- BaGaAs [P3m1, trigonal], at the lattice parameters of BaGaSb: HSE06 calculated VBM–CBM gap 0.72 eV
- KSeO2F [P2_1/m, monoclinic]: SevenNet-0 (machine-learned potential) cell volume per atom 20.1 Å³ per atom
- Sc4AlGa3 [Cm, monoclinic], external pressure of 20 GPa: PBEsol softest optical mode frequency at q = 0 (negative if unstable) -44.74 1/cm
- CdHg2ZnTeS3 [Amm2, orthorhombic], [010]–[001] shear strain: +4.5%: PBEsol (remark: without LO-TO splitting) top zone-centre optical mode 288 1/cm